According to r²SCAN, PtSSi (#7) has an average volume per atom of 17 A^3/atom.
At the r²SCAN level, CaF₆RbSc (#46) shows a net magnetization of 0.0 μB/atom.